crystal  space group  case  functional  remark  result
NbWTe4  No. 187  Bi atom occupying a Te lattice site (next to 3 Nb), 1 in 16  DFT (LDA)  -  density of states within about 0.4 eV of the Fermi energy 0.473 states/eV per atom
willemite-II Si3N4  -  In atom occupying a Si lattice site, 8.33% In  DFT (LDA)  -  total spin magnetic moment of the cell 1 μB; largest atomic spin magnetic moment 0.074 μB
Au2CuSn3  R-3c  (11-20) surface, 11.1 Å film  DFT-PBE  -  E_vac − EF 4.16 eV
SnGeSeTe  No. 160  -  DFT (LDA)  doubtful: it includes the strain energy of another functional's geometry  E_form -0.28 eV atom⁻¹